At the DFT-PBEsol level, Sc₃Se₂S in Immm, #71 (+2% uniaxial strain along [001]) shows a mean atomic volume of 18.9 Å³/atom. According to DFT-r2SCAN, Ga4N2PAs in Pmm2 has a mean atomic volume of 15.9 Å³/atom.